First-principles data

Crystal, Symmetry, System, lab value, Theory, Remark, Result
V4Ru4Ir5, "I4/m, tetragonal", -, -, HSE06, doubtful: it includes the strain energy of another functional's geometry, energy of formation -0.39 eV per atom
PtNi3Cu2Al4, P3m1, "(11-20) surface, 4.0 Å film", -, r2SCAN, -, surface energy 1.64 J/m²
LN-type ZnSnO3, -, "Cd-on-Sn substitution, 1 in 8", -, r2SCAN, -, net spin moment of the cell 2 μB; largest spin moment on one atom 0.236 μB
Ni2AgIn2, -, "thin (0001)-oriented layer, about 10 Å thick (on the ordered crystal's own axes)", -, LDA, -, density of states within about 0.2 eV of the Fermi level 0.601 states/eV per atom
Bi2Sb4Se9, "P-1, triclinic", -, -, PBEsol+D3(BJ), doubtful: it includes the strain energy of another functional's geometry, energy of formation -0.30 eV per atom
LaIr2GaGe, P4/nmm, -, -, r2SCAN, -, volume 18.7 Å³ per atom
SrCuFeCoF8, "Cmm2, orthorhombic", -, -, r2SCAN, -, largest spin moment on one atom 4.048 μB
Mg3Zn5S5Te3, "P3m1, trigonal", "neutral vacant Zn site (site 3 of 5), 48-atom cell", -, r2SCAN, "doubtful: the moment doesn't fit the electron count, so bands are partly filled on this k-mesh", net spin moment of the cell 0.878 μB; largest spin moment on one atom 0.216 μB
TaSiTe, P4/nmm, "sheet, 2 layers", -, LDA, -, density of states within about 0.2 eV of the Fermi level 0.431 states/eV per atom
Y5PdTe4, "I4/m, tetragonal", "(110) surface, 13.4 Å film", -, TASK, -, work function 2.73 eV
TaB2, I41/amd, "(100) surface, 4.8 Å film", TaB2 (P6/mmm): work function = 4.09 eV (298 K), r2SCAN, -, work function 5.25 eV
CdSn7O8, "Amm2, orthorhombic", "neutral vacant Sn site (site 3 of 5), 32-atom cell, from the pure elements", -, rVV10, -, defect formation energy 2.68 eV
MgGeF4, P1, -, -, LDA, doubtful: it includes the strain energy of another functional's geometry, energy of formation -2.86 eV per atom
Zr3S, "Cmcm, orthorhombic", -, -, HSEsol, -, density of states within about 0.4 eV of the Fermi level 0.463 states/eV per atom
AgSn, "I4/m, tetragonal", "(110) surface, 22.5 Å film", -, r2SCAN, -, work function 4.25 eV
CrP2, "C2/m, monoclinic", "(100) surface, 14.1 Å film", -, PBEsol, -, density of states within about 0.2 eV of the Fermi level 0.394 states/eV per atom